Crystal	Symmetry	Method	Result
LaPdZnGe2	I-4m2	BEEF-vdW	lowest optical phonon at the zone centre (negative if imaginary) 40.02 cm⁻¹
tetragonal TaGeAs	I4mm	PET-OMat-S (machine-learned potential)	volume 16.7 Å³ per atom